Calculations on InZrSi2 in P4/mmm (at the lattice parameters of ZrInAl2) with r2SCAN (remark: doubtful) yield an average electron speed at the Fermi level of 6.775 10⁵ m/s.